Calculated properties

PtPdEu (space group Imma, #74) by r²SCAN -> maximum local magnetic moment 6.84 μB, μ_0M_s 1.41 T, abs((N_↑ − N_↓)/(N_↑ + N_↓)) at EF 56 %, min(E_non-FM) − EFM 33 meV per magnetic atom